MACE-MPA-0 (machine-learned potential) predicts that LaPdSi in P-6m2 has a formation enthalpy of -0.94 eV/atom. DFT-HSE06 gives NbMoGe2 in P3m1 a formation enthalpy of -0.18 eV/atom.